Calculated properties

## BaMgPdGe2 in I-4m2
r²SCAN results
field gradient Vzz (Ba): 3.94 ×10²¹ V/m²
field gradient's asymmetry (Ba): 0.00
quadrupole coupling size (Ba): 22.5 MHz
highest NQR line (Ba): 11.2 MHz
field gradient Vzz (Mg): -0.18 ×10²¹ V/m²
field gradient's asymmetry (Mg): 0.00